Task: estimate the ωB97X result for Cd2Hg2SSe7Zn4 (#6) (remark: doubtful: it includes the strain energy of another functional's geometry).
Answer: enthalpy of mixing ΔH_mix from the R3m end members CdHgZn2S4 and CdHgZn2Se4 -5.025 meV per atom